DFT results

[GGA-PBEsol] GdNiPd3In (R3m): total magnetic moment per atom = 1.16 μB/atom
[GGA-PBEsol] cubic Ti2Ni (#227), Pd(Ni), 1/8 substitution: substitution energy E_sub = -0.16 eV
[PBEsol+D3(BJ)] rhombohedral Cd6HgSe7 (#160), neutral V(Cd) (site 1 of 6), supercell size: 42 atoms, reference: pure elements (remark: doubtful: it includes the strain energy of another functional's geometry): defect formation energy = 3.39 eV
[GW (G0W0@r2SCAN)] tetragonal TaPO5 (#129), neutral O(i), simulation box of 28 atoms: computed largest eigenvalue gap in the neighborhood of the Fermi level = 4.753 eV, computed gap between the highest occupied and lowest unoccupied levels = 4.753 eV
[r²SCAN] hexagonal ZrPtSi(10-10) slab (#189), thickness t = 3.8 Å: mean nearest-neighbour distance = 2.550 angstrom, film thickness measured between the outermost atomic centers = 2.335 angstrom, closest atom–atom distance = 2.430 angstrom
[DFT-LDA] tetragonal Au2Cu2Sn(100) slab (#127), thickness t = 6.9 Å (remark: doubtful): work function = 4.32 eV
[GGA-PBEsol] monoclinic Sn3Ge8Si3 (#8), Ga(Ge) (site 5 of 8), 1/16 substitution (remark: doubtful: it relaxed to a cell whose proportions differ from the given one's by over 8%): density of states within about 0.4 eV of the Fermi energy = 0.132 states/eV per atom
[LC-ωPBE] Cd2SSe (R3m), neutral Se-on-S antisite (site 1 of 4), 48-atom cell: computed largest eigenvalue gap in the neighborhood of the Fermi level = 6.205 eV, computed gap between the highest occupied and lowest unoccupied levels = 6.205 eV
[MACE-MPA-0 (machine-learned potential)] tetragonal Fe2NiZnN (#123), neutral Ni(Zn), supercell size: 30 atoms, reference: pure elements: defect formation energy = 0.59 eV
[DD-r2SCANH] tetragonal ZnInAlTe4 (#82), Pb(Al), 1/5 substitution (remark: doubtful): computed largest eigenvalue gap in the neighborhood of the Fermi level = 0.823 eV
[HISS] monoclinic Ta3MoN4(110) slab (#10), thickness t = 7.5 Å: density of states within about 0.2 eV of the Fermi energy = 0.371 states/eV per atom
[MS-PBEl] tetragonal CeSF (#129): density of states within about 0.2 eV of the Fermi energy = 1.543 states/eV per atom, spin polarization around the Fermi energy = 98.07 %, maximum local spin moment = 0.891 Bohr magnetons
[DFT-LDA] Ge (R-3m) (remark: doubtful: the k-mesh, or the interpolation on it, may be too coarse): density of states within about 0.4 eV of the Fermi energy = 0.556 states/eV per atom
[HSE] Ti2Pt3Cu3 (R32): density of states within about 0.4 eV of the Fermi energy = 0.297 states/eV per atom
[r2SCAN+rVV10] tetragonal AuSnBi2 (#129), Sb(Bi) (5-fold site), 1/16 substitution: density of states within about 0.4 eV of the Fermi energy = 0.500 states/eV per atom
[r²SCAN] Mg5S4Se (I4/mmm), (100) surface, 3.7 Å film: computed bandgap energy = 2.29 eV